Within GGA-PBEsol, tungsten carbide [P-6m2, hexagonal] (WC-type structure, in hydrostatic tension) (remark: not checked against measurements; in r2SCAN an instability sets in before the peak) is found to have a theoretical strength in hydrostatic tension at the first true-stress peak of 67.2 GPa and an average linear strain (engineering) at peak stress of 16 %.